Calculated properties

solid Ti(C11H19N2)3(C2H2N3) (C11H19N2 has SMILES CC(C)(C)c1cc(C(C)(C)C)[n-]n1, C2H2N3 has SMILES c1nc[n-]n1), molecular crystal, space group P21/c, 4 formula units per primitive cell by rev-vdW-DF2 -> calculated density 1.150 g/cm3, lattice repeat distance along the unique axis 19.067 angstrom
polar Pca2₁ Hf0.25Zr0.75O2 containing Gd on 6.25% of cation sites together with compensating O-site vacancies on 1.56% of O sites, stress-free, one quasi-random Zr23Hf7Gd2O63 cell by r2SCAN+rVV10 -> crystal density 7.097 g/cm3, effective polar-mode frequency 299 cm⁻¹
amorphous Ir30Ta45N25, melt-quenched by PBEsol (remark: a learned potential made the glass) -> volumetric mass density 16.6 g/cm3
Ru (#194), random substitution of ruthenium by iodine, 3.1 per 100 lattice sites by PBEsol -> crystal density 12.6 g/cm3, volumetric strain with respect to the ideal crystal with an equal number of sites (error bar of at least 0.5 percentage points) 1.8 %
P21/c HfO2 with 12.5% of the cations replaced by Y, charge-balanced by O vacancies at 3.12% site concentration, clamped to the polar phase's (001) plane at -2% biaxial strain, in its own lowest orientation, one quasi-random Hf28Y4O62 cell by r2SCAN+rVV10 -> crystal density 9.703 g/cm3, effective polar-mode frequency 353 cm⁻¹